First-principles data

derived from Eliashberg theory (on r2SCAN's linear response, with PBEsol's spin-orbit correction) gives tetragonal Mg2HfZr2 (I4/mmm) a Jd (clean limit) of 0.00 MA/cm². DFT-r2SCAN gives tetragonal Y3Ge6N11 (110) (P4bm) an E_vac − E_VBM of 3.69 eV. r2SCAN+rVV10 predicts that rhombohedral Sc3AlO6 (R-3) has a modulus of rigidity (G) of 95 GPa and an E-modulus of 247 GPa. r2SCAN+rVV10 gives orthorhombic Ag2ZnBr2Cl2 (110) (Pmn21) a γ_surf of 0.21 J/m². DFT-r2SCAN predicts that Rh6Zn5Ga (C2/m) has a formation energy per atom of -0.52 eV atom⁻¹. DFT-r2SCAN predicts that Cd4ZnO5 (R3m) has a volume per atom of 15.3 A^3/atom. r2SCAN+U gives orthorhombic MnAlSbO5 (Pbam) a crystal density of 5.41 g cm⁻³ and a formation energy with respect to competing phases of 202 meV/atom. DFT-HSE06 predicts that cubic Gd3In5O12 (Ia-3d) has a calculated smallest direct gap of 3.40 eV and a calculated band gap with SOC of 3.39 eV. DFT-r2SCAN predicts that cubic V (411) (Im-3m) has a γ_surf of 2.84 J/m². In the lab, V (bcc, Im-3m) shows a mean surface energy of 2.5 J/m². r2SCAN+rVV10 gives monoclinic ZrMo2O8 (C2/m) a formation energy per atom of -2.55 eV atom⁻¹. DFT-r2SCAN gives tetragonal Ag2CdSiTe4 (I-4) (carriers: holes, per-atom: 0.1) a superconducting Tc at 0.1 holes/atom (r2SCAN) of 0.6 K, a superconducting critical temperature Tc at a hole doping of 0.1 per atom (anisotropic theory, r2SCAN) of 0.6 K, a r2SCAN λep at a hole doping of 0.1 h⁺/atom of 0.47 and a r2SCAN logarithmically averaged phonon energy ħω_log at a doping of 0.1 holes per atom of 7.0 meV. a model fitted to full electron-phonon transport (PBEsol, on bands fitted to HSE06's) predicts that tetragonal AgZn2BO4 (I-42m) has a peak directionally averaged thermoelectric power factor for electrons, predicted by a model fit to full matrix elements of 3.5 μW/(cm K²). derived from Eliashberg theory (on r2SCAN's linear response, with PBEsol's spin-orbit correction) gives rhombohedral Hf2ZrN2 (R-3m) a Jd (clean limit) of 0.46 MA/cm². r2SCAN+U predicts that rhombohedral MgVO2 (R-3m) has a mean free path at which the normalized cumulative κph reaches 0.5 at 300 K in r²SCAN+U BTE calculations of 36.0 nm and a r2SCAN+U BTE 4ph share of heat-carrying phonon scattering at T = 300 K of 14.8 %. DFT-r2SCAN gives orthorhombic ScHf2Sn (Cmcm) a formation energy per atom of -0.44 eV atom⁻¹. DFT-r2SCAN gives rhombohedral Zr8N5 (R-3m) a formation energy per atom of -1.53 eV atom⁻¹.